DFT (LDA) gives tetragonal (P42/nmc) ZrO2 with Y on 9.38% of the cation sites and V on 9.38% of the cation sites (stress-free, one quasi-random Zr26Y3V3O64 cell) (remark: the same calculation in r2SCAN+rVV10 missed its lab check; the polar phase is strongly distorted) a relative energy with respect to the ferroelectric Pca2_1 phase of -50.5 meV per formula unit.
DFT-PBEsol predicts that tetragonal (P42/nmc) Hf0.5Zr0.5O2 with Ba on 6.25% of the cation sites and Nb on 12.5% of the cation sites (stress-free, one quasi-random Hf13Zr13Nb4Ba2O64 cell) (remark: the same calculation in r2SCAN+rVV10 missed its lab check; the tetragonal cell is distorted, and is tetragonal only on average) has a relative energy with respect to the ferroelectric Pca2_1 phase of 1.1 meV per formula unit.
r2SCAN+rVV10 gives C-doped monoclinic Hf<sub>0.5</sub>Zr<sub>0.5</sub>O<sub>2</sub> (P21/c) with C on 1.56% of anion sites and charge-compensating vacancies on 1.56% of O sites (stress-free, one quasi-random Hf16Zr16CO62 cell) (remark: not checked against measurements) a relative energy with respect to the ferroelectric Pca2_1 phase of -49.1 meV per formula unit.
DFT (LDA) predicts that monoclinic (P21/c) HfO2 with Ca on 3.12% of the cation sites and Mo on 3.12% of the cation sites (stress-free, one quasi-random Hf30CaMoO64 cell) (remark: not checked against measurements) has a relative energy with respect to the ferroelectric Pca2_1 phase of -44.1 meV per formula unit.
DFT-PBEsol gives P21/c-phase HfO<sub>2</sub> doped with magnesium (3.12% of cations), with oxygen vacancies on 1.56% of oxygen sites for charge compensation and on another 1.56% without compensation (stress-free, one quasi-random Hf31MgO62 cell) (remark: not checked against measurements) a relative energy with respect to the ferroelectric Pca2_1 phase of -53.0 meV per formula unit.
HSE06 on r2SCAN+rVV10 geometries predicts that (Sr, Mo)-codoped t-ZrO<sub>2</sub> (P42/nmc) with dopants on 3.12% and 3.12% of cation sites, respectively (stress-free, one quasi-random Zr30SrMoO64 cell) (remark: the same calculation in r2SCAN+rVV10 missed its lab check) has a relative energy with respect to the ferroelectric Pca2_1 phase of 1.2 meV per formula unit.
DFT (LDA) predicts that m-ZrO<sub>2</sub> in P21/c co-substituted on the anion sublattice by N (3.12%) and F (3.12%) (stress-free, Zr32O60N2F2 cell) (remark: not checked against measurements) has a relative energy with respect to the ferroelectric Pca2_1 phase of -46.4 meV per formula unit.
r2SCAN+rVV10 predicts that antipolar orthorhombic (Pbca) HfO2 with Ca on 3.12% of the cation sites and Nb on 6.25% of the cation sites (stress-free, one quasi-random Hf29Nb2CaO64 cell) (remark: not checked against measurements) has a relative energy with respect to the ferroelectric Pca2_1 phase of -19.7 meV per formula unit.
DFT-PBEsol predicts that Si-doped antipolar orthorhombic Pbca Hf<sub>0.25</sub>Zr<sub>0.75</sub>O<sub>2</sub> with 6.25% of the cation sites occupied by Si (stress-free, one quasi-random Zr23Hf7Si2O64 cell) (remark: not checked against measurements; a more distorted form of the stress-free polar phase is lower) has a relative energy with respect to the ferroelectric Pca2_1 phase of 19.2 meV per formula unit.
DFT (r2SCAN) predicts that tetragonal (P42/nmc) HfO2 with Y on 12.5% of the cation sites and compensating vacancies on 3.12% of the O sites, with the dopants clustered on neighbouring sites (stress-free, Hf28Y4O62 cell) (remark: the same calculation in r2SCAN+rVV10 missed its lab check; the tetragonal cell has distorted in this method) has a relative energy with respect to the ferroelectric Pca2_1 phase of -2.3 meV per formula unit.
DFT-PBEsol gives Ba,W co-doped antipolar orthorhombic Pbca HfO<sub>2</sub> with 3.12% Ba and 3.12% W on the cation sites (stress-free, one quasi-random Hf30BaWO64 cell) (remark: not checked against measurements) a relative energy with respect to the ferroelectric Pca2_1 phase of -19.6 meV per formula unit.
HSE06 on r2SCAN+rVV10 geometries gives monoclinic (P21/c) HfO2 with Tb on 18.8% of the cation sites and compensating vacancies on 4.69% of the O sites (stress-free, one quasi-random Hf26Tb6O61 cell) (remark: not checked against measurements; the polar phase is strongly distorted) a relative energy with respect to the ferroelectric Pca2_1 phase of 5.8 meV per formula unit.
r2SCAN+rVV10 gives antipolar orthorhombic (Pbca) HfO2 with La on 12.5% of the cation sites and compensating vacancies on 3.12% of the O sites, with the dopants clustered on neighbouring sites (stress-free, Hf28La4O62 cell) (remark: not checked against measurements; the polar phase is strongly distorted) a relative energy with respect to the ferroelectric Pca2_1 phase of -17.5 meV per formula unit.
DFT-PBEsol gives non-polar orthorhombic (Pbcn) HfO2 with Al on 3.12% of the cation sites and P on 3.12% of the cation sites (stress-free, one quasi-random Hf30AlPO64 cell) (remark: not checked against measurements; a more distorted form of the stress-free polar phase is lower) a relative energy with respect to the ferroelectric Pca2_1 phase of 32.5 meV per formula unit.
r2SCAN+rVV10 gives tetragonal (P42/nmc) Hf0.5Zr0.5O2 with Al on 6.25% of the cation sites, Gd on 6.25% of the cation sites and compensating vacancies on 3.12% of the O sites (stress-free, one quasi-random Hf14Zr14Al2Gd2O62 cell) (remark: this method missed its lab check; the tetragonal cell is distorted, and is tetragonal only on average) a relative energy with respect to the ferroelectric Pca2_1 phase of -55.8 meV per formula unit.
HSE06 on r2SCAN+rVV10 geometries predicts that monoclinic ZrO<sub>2</sub> (P21/c) alloyed with Sc and Mo at 6.25% and 3.12% of the metal sites, respectively (stress-free, one quasi-random Zr29Sc2MoO64 cell) (remark: not checked against measurements) has a relative energy with respect to the ferroelectric Pca2_1 phase of -59.2 meV per formula unit.